Crystal & Symmetry & System & Method & Remark & Result \\
\hline
quartz (SiO2) & #154 & H_i–Al_Si, charge +1, spin 1/2, about C1 symmetry, nucleus: O with 1 Si at 1.61 Å and 1 Al at 1.69 Å, 2.65 Å from the atom with the most spin & DD-PBE0 on HSE06 geometries & HSE06, which gave the structure, may spread the hole too far & isotropic ¹⁷O hyperfine coupling a -14.9 MHz; axial ¹⁷O hyperfine coupling b (A∥ = a + 2b) -26.9 MHz; quadrupole coupling eQVzz/h of ¹⁷O 4.12 MHz; net spin on the atom (in its Voronoi cell) 0.153 electrons \\
monoclinic HfO2 & P21/c & interstitial W, charge -3, spin 1/2, about C1 symmetry, nucleus: O with 4 Hf at 2.18 to 2.29 Å and 1 W at 2.23 Å, 2.23 Å from the atom with the most spin & DFT-HSE06 & this charge is never the stable one & isotropic ¹⁷O hyperfine coupling a -41.5 MHz; axial ¹⁷O hyperfine coupling b (A∥ = a + 2b) -3.53 MHz; quadrupole coupling eQVzz/h of ¹⁷O -1.91 MHz; field-gradient asymmetry η 0.26; net spin on the atom (in its Voronoi cell) 0.024 electrons; net s spin on the atom (in its PAW sphere) 0.004 electrons \\